First-principles data

Task: estimate the r²SCAN+rVV10 shifted to the HSE06 gap result for rhombohedral K$_3$Na$_3$CdBr$_8$ in #166.
Answer: onset of direct absorption at 1 per μm 4.74 eV, calculated onset above band gap 0.14 eV, onset of direct absorption at 10 per μm 5.44 eV, direct absorption at 589 nm 0.00 per μm and efficiency of an ideal solar cell 0.5 μm thick by direct absorption 0.0 %

Task: estimate the r²SCAN result for orthorhombic La$_4$Ni$_3$Zn in #25.
Answer: mean Bader basin volume (La) 25.3 Å³, mean Bader basin volume (Ni) 22.3 Å³ and mean Bader basin volume (Zn) 23.5 Å³